Calculated properties

compound & symmetry & functional & share of sunlight that a flat surface absorbs [%] & plasmonic quality −ε1/ε2 at 633 nm & reflectance at 633 nm [%] & transmittance of daylight through a film 10 nm thick [%] & contrast of the reflectance between polarisations at 633 nm [points] & ratio of the second-greatest to the greatest of the three principal plasma energies \\
\hline
MoNiP2 & P63/mmc, no. 194 & r2SCAN & 49 & 0.00 & 49 & 22 & 4 & 0.96 \\